DFT results

formula & symmetry & system & method & remark & result \\
\hline
Mg4In5Ga & P-1 & (0 0 1) surface plane, d_slab = 13.5 Å & r2SCAN & - & work function 3.9 eV \\
NbGaF6 & - & film, in (001) orientation,, approximately 13 Å thick, indexed in the ordered unit cell, with Br on the outermost F sites & WC & - & electron affinity 4.3 eV \\
NaCaCoH6 & F-43m & - & SevenNet-0 (machine-learned potential) & - & shear modulus (Hill average) 8.00 GPa; Young's modulus (Hill average) 22.31 GPa; elastic constant C11 52.98 GPa; elastic constant C12 26.76 GPa; elastic constant C44 5.68 GPa; Poisson's ratio (Hill average) 0.395 \\
TaNb3C2N2 & P-6m2 & (11-20) surface plane, d_slab = 7.5 Å & HSE06 & - & calculated band gap 0.0 eV \\
trinickel boride & Cmcm & Zn dopant on a Ni site (14-fold site), 1 in every 18 substituted & OFR2 & - & density of states within about 0.4 eV of the Fermi level 0.772 states/eV per atom \\
BaCaPb2Sn4O12 & P4/mmm & - & LDA & doubtful: it includes the strain energy of another functional's geometry & energy of mixing from BaPbSn2O6 and CaPbSn2O6 in the P4/mmm structure 3.311 meV/atom \\
MgAuF5 & P-1 & neutral F vacancy defect (site 1 of 3), 28-atom cell, chemical potentials of the pure elements & r2SCAN & doubtful: it includes the strain energy of another functional's geometry & defect formation energy 3.4 eV \\
Ga3TeSeS & Cm & - & HISS+SOC & doubtful & mean electron mass 0.36 electron masses \\
Ba5O4 & I4/m & (1 0 0) surface plane, d_slab = 8.7 Å & AM05 & - & density of states within about 0.2 eV of the Fermi level 0.247 states/eV per atom \\
HfZrN2 & P-6m2 & - & PET-OMat-S (machine-learned potential) & - & shear modulus (Hill average) 140.5 GPa; Young's modulus (Hill average) 352.0 GPa; elastic constant C11 449.9 GPa; elastic constant C12 144.1 GPa; elastic constant C13 116.7 GPa; elastic constant C33 479.0 GPa \\
Cd2SiGeP4 & I-4 & - & r2SCAN & - & volume 22 Å³ per atom \\
InSb3Se6 & P21/m & (0 1 0) surface plane, d_slab = 8.2 Å & LDA & - & calculated band gap 1.0 eV \\
Pb5STe4 & C2/m & (1 1 0) surface plane, d_slab = 8.5 Å & r2SCAN & - & ionization potential 4.8 eV \\
NaLiCaMgBr6 & R3 & - & HSE06 & - & energy of formation -1.8 eV per atom \\
molybdite (molybdic oxide) & - & Pd dopant on a Mo site, Pd doping level: 25% & DD-PBE0 & doubtful: the moment doesn't fit the electron count, so bands are partly filled on this k-mesh & calculated gap between filled and empty levels 0.000 eV; net spin moment of the cell 2.167 μB; largest spin moment on one atom 0.815 μB \\
Cu2SbPS6 & Cm & - & r2SCAN & - & energy of formation -0.2 eV per atom \\
LiBa3Ru2O9 & P-3m1 & neutral Li self-interstitial, 30-atom cell, chemical potentials of the pure elements & HSE06 & doubtful: it includes the strain energy of another functional's geometry & defect formation energy -1.9 eV \\
Ba2CuF6 & Cmce & neutral F vacancy defect (5-fold site), 36-atom cell, chemical potentials of the pure elements & SevenNet-0 (machine-learned potential) & - & defect formation energy 2.9 eV \\
MgIn2Po4 & I-4 & Cd dopant on a Mg site, 1 in every 5 substituted & AM05 & doubtful: it includes the strain energy of another functional's geometry & substitution energy 0.7 eV \\
KAgLa2Cd2F12 & P-6 & - & r2SCAN & - & energy of formation -3.3 eV per atom \\
Ta3Pt & Pm-3n & - & r2SCAN & - & lattice constant a 5.164 Å \\
SnGeO3 & R-3 & - & r2SCAN+rVV10 & doubtful: differences from other cells or methods may come from unequal k-meshes, smearings or other settings & hole mass (harmonic mean over directions) 0.497 m_e \\
KTl2F7 & Cmmm & - & r2SCAN & - & calculated band gap 2.7 eV \\
Ca3Pd2In3Ge & P-62m & - & SevenNet-0 (machine-learned potential) & - & shear modulus (Hill average) 14.43 GPa; Young's modulus (Hill average) 39.85 GPa; elastic constant C11 84.49 GPa; elastic constant C12 48.73 GPa; elastic constant C13 50.03 GPa; elastic constant C33 53.89 GPa \\
TaRuO4 & I41md & (1 1 0) surface plane, d_slab = 9.6 Å & LDA & - & net moment 0.1 μB per atom \\
Tl2Cr2PbO8 & R-3m & Co substituting for Cr, 1 in 4 & r2SCAN+rVV10 & - & substitution energy 6.1 eV \\
L12 VIr3 & - & Sb dopant on a vanadium site, 1 in every 8 substituted & r2SCAN+D3(BJ)+SOC & - & density of states within about 0.4 eV of the Fermi level 0.572 states/eV per atom \\
pyrite-type GeN2 & - & Sn dopant on a Ge site, 1 in every 8 substituted & optB88-vdW & doubtful: it includes the strain energy of another functional's geometry & substitution energy 1.0 eV \\
Li2BaSrSb2 & P-3m1 & (11-20) surface plane, d_slab = 9.7 Å & PBEsol & - & surface energy 0.6 J/m² \\
Ti5Pt3Ni2Ge5 & C2 & Ga substituting for Ge (site 1 of 3), 1 in 10 & WC & doubtful: it includes the strain energy of another functional's geometry & substitution energy 0.7 eV \\
SrPt4Ga2 & P42/mnm & neutral B interstitial, 28-atom cell, from the pure elements & PBEsol & - & defect formation energy 0.9 eV \\
Na2PbI4 & Cmmm & Sn dopant on a Pb site, 1 in every 4 substituted & r2SCAN & - & lattice constant a 9.139 Å; lattice constant b 13.02 Å; lattice constant c 4.588 Å; mean distance from the doped site to its 6 nearest neighbours 3.204 Å; change in volume per atom -0.348 % \\